Calculated properties

Formula  Space group  System  Theory  Remark  Result
Ti2C  Fd-3m  -  HISS  -  density of states within about 0.4 eV of the Fermi energy 0.353 states/eV per atom
Ba$_4$SrSn$_3$O$_{12}$  Im$\bar{3}$m, No. 229  neutral interstitial Ba, cell size N$_{atoms}$ = 40  r²SCAN+SOC  -  density of states within about 0.4 eV of the Fermi energy 0.584 states/eV per atom
Zr$_6$TiBi$_2$  P$\bar{6}$2m, No. 189  Hf substitutional on Zr (14-fold site), 16.7% Hf doping  HSEsol  -  density of states within about 0.4 eV of the Fermi energy 0.508 states/eV per atom
CsCl-type TiCo  -  Li substitutional on Ti, 1/16 substitution  r²SCAN+rVV10  -  density of states within about 0.4 eV of the Fermi energy 0.532 states/eV per atom; near-E$_F$ spin polarization 64.58 %; total spin moment per cell 12.18 Bohr magnetons; maximum local spin moment 1.359 Bohr magnetons
Hf4S2Se5Te  P3m1  neutral Se-on-S antisite (site 2 of 2), 48-atom cell  r²SCAN+D3(BJ)  -  density of states within about 0.4 eV of the Fermi energy 0.135 states/eV per atom
Ti$_2$NbSi$_2$  P4/mbm, No. 127  -  PBEsol  -  density of states within about 0.4 eV of the Fermi energy 0.499 states/eV per atom
La$_3$PdGa$_3$Ge$_2$  P$\bar{6}$2m, No. 189  -  SCAN+rVV10  -  density of states within about 0.4 eV of the Fermi energy 0.414 states/eV per atom
Rh$_4$CuZnGa$_2$  P4/mmm, No. 123  Sn substitutional on Ga (site 2 of 2), 1/8 substitution  PBEsol  -  density of states within about 0.4 eV of the Fermi energy 0.610 states/eV per atom
Sr3AuSn3  P-1  neutral Sr vacancy (7-fold site), 28-atom cell  r²SCAN+D3(BJ)  -  density of states within about 0.4 eV of the Fermi energy 0.371 states/eV per atom
La2PdCu3Ge4  P-4m2  neutral Cu vacancy (5-fold site), 30-atom cell  HISS  -  density of states within about 0.4 eV of the Fermi energy 0.347 states/eV per atom
PtCuZn$_3$Sn$_2$  P6$_3$/mmc, No. 194  -  r2SCAN  -  density of states within about 0.4 eV of the Fermi energy 0.247 states/eV per atom
Sr$_2$NiCuAs$_2$  P$\bar{6}$m2, No. 187  -  SG4  doubtful  density of states within about 0.4 eV of the Fermi energy 0.398 states/eV per atom
TaPt4Zn3  P4/mmm  Ga substituting for Zn (site 2 of 2), 16.7% Ga  PBEsol  -  density of states within about 0.4 eV of the Fermi energy 0.346 states/eV per atom
alpha-molybdenum diboride  -  Sb substitutional on Mo, 1/18 substitution  mTASK  -  density of states within about 0.4 eV of the Fermi energy 0.419 states/eV per atom
Mn$_3$FeAl$_4$  P4/mmm, No. 123  neutral Al on the Mn site (next to 8 Al and 6 Mn), cell size N$_{atoms}$ = 32  PBEsol  -  density of states within about 0.4 eV of the Fermi energy 0.850 states/eV per atom; near-E$_F$ spin polarization -42.71 %; total spin moment per cell 21.8 Bohr magnetons; maximum local spin moment 2.087 Bohr magnetons
ZrNiGa  P$\bar{6}$2m, No. 189  Y substitutional on Zr, 1/9 substitution  r²SCAN+SOC  -  density of states within about 0.4 eV of the Fermi energy 0.414 states/eV per atom